crystal & space group & system & functional & remark & result \\
\hline
orthorhombic antimony sulfide & - & (100) slab, top layer S, then Sb, from the bulk band edges & HSE06 & - & ionization potential 5.78 eV \\
palmierite (potassium lead sulfate) & - & Tl_Pb, in the growth that favours it most & r2SCAN with HSE06 band edges & further charges may be stable & formation energy with Fermi level in mid gap -0.83 eV \\
Ni(BF₄)F & C2/c & (100) slab, top layer F, then NiBF₃ & r2SCAN+U & - & outer atoms move out from slab middle (F) 0.03 Å \\
Ag₂NpI₆ & R3 & - & r2SCAN+rVV10 & - & formation energy -0.74 eV per atom \\
La₂PdAu₃Ge₄ & P4mm & (001) slab, top layer half a layer of La, then Au and, on the other side, top layer half a layer of La, then Ge & r²SCAN & - & mean surface energy 1.39 J/m²; mean tensile surface stress averaged over directions 0.4 N/m \\
Pd₀.₇₅Mg₀.₂₅F₂ & P4₂/mnm & random-alloy phase & HSE06 & - & calculated band gap 3.35 eV \\
B4 magnesium selenide & - & vanadium substituting for Mg & r2SCAN+rVV10 with HSE06 band edges & - & emission width at 300 K (hole capture at charge 0) 0.40 eV \\
AgMg₂AlTe₄ & I4̄2m & Ag_Mg & r2SCAN+rVV10 with HSE06 band edges & further charges may be stable & transition level above valence band (0/-1) 0.66 eV; transition level below conduction band (0/-1) 2.02 eV \\